First-principles data

Ca3Ag3SbP2 (P-6), on the lattice of Ca3Ag3AsP2; PBEsol; lowest optical-branch frequency at the BZ center (negative for an imaginary mode) 75.23 cm^-1
CsRb3Gd4S8 (R-3m); PBEsol; lowest optical-branch frequency at the BZ center (negative for an imaginary mode) 56.24 cm^-1
CrMn2Pd (#225); PET-OMat-S (machine-learned potential); lowest optical-branch frequency at the BZ center (negative for an imaginary mode) 161.1 cm^-1
Ba2TiGeO6 (#123); rigid-ion Morse (force field); lowest optical-branch frequency at the BZ center (negative for an imaginary mode) 110.1 cm^-1